MACE-MPA-0 (machine-learned potential) gives Fe3Ni3Si2 (Pmmm) (+2% biaxial strain in the (100) plane, other dimensions held) a strain energy of 10.29 meV atom⁻¹ and a mean biaxial stress (tension positive) of 7.069 GPa.